Simulation summary

With r2SCAN meta-GGA, we obtain for the Al_Hf–Sc_Hf pair in ferroelectric orthorhombic HfO2 (remark: the host may rearrange around Al_Hf–Sc_Hf(0)) an E_bind ((Al_Hf-Sc_Hf)⁰ from Al_Hf⁰ + Sc_Hf⁰, positive = bound) of 0.85 eV.